r2SCAN+rVV10 run on YCuTe2 (#156) finished: phonon free energy at 50 K = 21 meV per atom, phonon free energy at 100 K = 15 meV per atom, phonon free energy at 200 K = -12 meV per atom, phonon free energy at 298 K = -49 meV per atom, phonon free energy at 600 K = -210 meV per atom, phonon free energy at 1000 K = -482 meV per atom
r2SCAN meta-GGA run on NASICON-type Na4Zr2Si3O12 finished: phonon free energy at 50 K = 74 meV per atom, phonon free energy at 100 K = 72 meV per atom, phonon free energy at 200 K = 62 meV per atom, phonon free energy at 298 K = 44 meV per atom, phonon free energy at 600 K = -45 meV per atom, phonon free energy at 1000 K = -217 meV per atom
r2SCAN meta-GGA run on Zn3N2 (Ia-3) finished: phonon free energy at 50 K = 52 meV per atom, phonon free energy at 100 K = 50 meV per atom, phonon free energy at 200 K = 37 meV per atom, phonon free energy at 298 K = 15 meV per atom, phonon free energy at 600 K = -91 meV per atom, phonon free energy at 1000 K = -287 meV per atom
r2SCAN+rVV10 run on Ba2NBr (#166) finished: phonon free energy at 50 K = 22 meV per atom, phonon free energy at 100 K = 15 meV per atom, phonon free energy at 200 K = -12 meV per atom, phonon free energy at 298 K = -51 meV per atom, phonon free energy at 600 K = -213 meV per atom, phonon free energy at 1000 K = -489 meV per atom
r2SCAN+U run on NiAs2O4 (#135) finished: phonon free energy at 50 K = 65 meV per atom, phonon free energy at 100 K = 63 meV per atom, phonon free energy at 200 K = 53 meV per atom, phonon free energy at 298 K = 35 meV per atom, phonon free energy at 600 K = -55 meV per atom, phonon free energy at 1000 K = -230 meV per atom
r2SCAN meta-GGA run on BaSn(PO4)2 (P-3) finished: phonon free energy at 50 K = 87 meV per atom, phonon free energy at 100 K = 85 meV per atom, phonon free energy at 200 K = 76 meV per atom, phonon free energy at 298 K = 60 meV per atom, phonon free energy at 600 K = -21 meV per atom, phonon free energy at 1000 K = -181 meV per atom
r2SCAN meta-GGA run on VPt (P4/mmm) finished: phonon free energy at 50 K = 32 meV per atom, phonon free energy at 100 K = 29 meV per atom, phonon free energy at 200 K = 11 meV per atom, phonon free energy at 298 K = -17 meV per atom, phonon free energy at 600 K = -147 meV per atom, phonon free energy at 1000 K = -379 meV per atom
r2SCAN meta-GGA run on rock-salt hafnium(IV) carbide (#225) finished: phonon free energy at 50 K = 67 meV per atom, phonon free energy at 100 K = 66 meV per atom, phonon free energy at 200 K = 56 meV per atom, phonon free energy at 298 K = 39 meV per atom, phonon free energy at 600 K = -48 meV per atom, phonon free energy at 1000 K = -219 meV per atom
r2SCAN meta-GGA run on MnP-type ruthenium monophosphide finished: phonon free energy at 50 K = 46 meV per atom, phonon free energy at 100 K = 44 meV per atom, phonon free energy at 200 K = 31 meV per atom, phonon free energy at 298 K = 9 meV per atom, phonon free energy at 600 K = -100 meV per atom, phonon free energy at 1000 K = -301 meV per atom
r2SCAN meta-GGA run on K2SrP4O12 (#82) finished: phonon free energy at 50 K = 89 meV per atom, phonon free energy at 100 K = 87 meV per atom, phonon free energy at 200 K = 77 meV per atom, phonon free energy at 298 K = 60 meV per atom, phonon free energy at 600 K = -22 meV per atom, phonon free energy at 1000 K = -183 meV per atom
r2SCAN+U run on Mg2Co3O8 (P-1) finished: phonon free energy at 50 K = 81 meV per atom, phonon free energy at 100 K = 80 meV per atom, phonon free energy at 200 K = 75 meV per atom, phonon free energy at 298 K = 65 meV per atom, phonon free energy at 600 K = -1 meV per atom, phonon free energy at 1000 K = -143 meV per atom
r2SCAN+rVV10 run on RhGeTe3 (#148) finished: phonon free energy at 50 K = 26 meV per atom, phonon free energy at 100 K = 20 meV per atom, phonon free energy at 200 K = -3 meV per atom, phonon free energy at 298 K = -37 meV per atom, phonon free energy at 600 K = -185 meV per atom, phonon free energy at 1000 K = -442 meV per atom
r2SCAN meta-GGA run on Ag2InGaS4 (I-4) finished: phonon free energy at 50 K = 33 meV per atom, phonon free energy at 100 K = 27 meV per atom, phonon free energy at 200 K = 5 meV per atom, phonon free energy at 298 K = -28 meV per atom, phonon free energy at 600 K = -170 meV per atom, phonon free energy at 1000 K = -417 meV per atom
r2SCAN+U run on SrCoIrO6 (#149) finished: phonon free energy at 50 K = 68 meV per atom, phonon free energy at 100 K = 66 meV per atom, phonon free energy at 200 K = 56 meV per atom, phonon free energy at 298 K = 40 meV per atom, phonon free energy at 600 K = -47 meV per atom, phonon free energy at 1000 K = -218 meV per atom
r2SCAN meta-GGA run on Ba6SrZr(BO3)6 (#148) finished: phonon free energy at 50 K = 83 meV per atom, phonon free energy at 100 K = 80 meV per atom, phonon free energy at 200 K = 69 meV per atom, phonon free energy at 298 K = 50 meV per atom, phonon free energy at 600 K = -40 meV per atom, phonon free energy at 1000 K = -212 meV per atom
r2SCAN meta-GGA run on NaH2PO4·2H2O (#19) finished: phonon free energy at 50 K = 179 meV per atom, phonon free energy at 100 K = 177 meV per atom, phonon free energy at 200 K = 170 meV per atom, phonon free energy at 298 K = 158 meV per atom, phonon free energy at 600 K = 97 meV per atom, phonon free energy at 1000 K = -27 meV per atom
r2SCAN+rVV10 run on ordered W0.875Mo0.125Se2 (#187) finished: phonon free energy at 50 K = 35 meV per atom, phonon free energy at 100 K = 32 meV per atom, phonon free energy at 200 K = 16 meV per atom, phonon free energy at 298 K = -10 meV per atom, phonon free energy at 600 K = -134 meV per atom, phonon free energy at 1000 K = -356 meV per atom
r2SCAN meta-GGA run on hexagonal Gd2O3 (P-3m1) finished: phonon free energy at 50 K = 53 meV per atom, phonon free energy at 100 K = 50 meV per atom, phonon free energy at 200 K = 38 meV per atom, phonon free energy at 298 K = 16 meV per atom, phonon free energy at 600 K = -87 meV per atom, phonon free energy at 1000 K = -282 meV per atom
r2SCAN+U run on Ba2HfMoO6 (#139) finished: phonon free energy at 50 K = 54 meV per atom, phonon free energy at 100 K = 52 meV per atom, phonon free energy at 200 K = 40 meV per atom, phonon free energy at 298 K = 19 meV per atom, phonon free energy at 600 K = -83 meV per atom, phonon free energy at 1000 K = -274 meV per atom
r2SCAN meta-GGA run on AgPdRhO4 (#74) finished: phonon free energy at 50 K = 66 meV per atom, phonon free energy at 100 K = 64 meV per atom, phonon free energy at 200 K = 54 meV per atom, phonon free energy at 298 K = 37 meV per atom, phonon free energy at 600 K = -50 meV per atom, phonon free energy at 1000 K = -221 meV per atom
r2SCAN+rVV10 run on spinel Y2CdSe4 finished: phonon free energy at 50 K = 24 meV per atom, phonon free energy at 100 K = 18 meV per atom, phonon free energy at 200 K = -6 meV per atom, phonon free energy at 298 K = -41 meV per atom, phonon free energy at 600 K = -194 meV per atom, phonon free energy at 1000 K = -456 meV per atom
r2SCAN meta-GGA run on Na3Mg(CO3)2Cl (#203) finished: phonon free energy at 50 K = 87 meV per atom, phonon free energy at 100 K = 86 meV per atom, phonon free energy at 200 K = 75 meV per atom, phonon free energy at 298 K = 58 meV per atom, phonon free energy at 600 K = -28 meV per atom, phonon free energy at 1000 K = -195 meV per atom
r2SCAN meta-GGA run on Ag2AlBO4 (#82) finished: phonon free energy at 50 K = 79 meV per atom, phonon free energy at 100 K = 76 meV per atom, phonon free energy at 200 K = 64 meV per atom, phonon free energy at 298 K = 46 meV per atom, phonon free energy at 600 K = -43 meV per atom, phonon free energy at 1000 K = -215 meV per atom
r2SCAN+rVV10 run on C2H6N4NaO4P (#15) finished: phonon free energy at 50 K = 184 meV per atom, phonon free energy at 100 K = 183 meV per atom, phonon free energy at 200 K = 177 meV per atom, phonon free energy at 298 K = 166 meV per atom, phonon free energy at 600 K = 110 meV per atom, phonon free energy at 1000 K = -5 meV per atom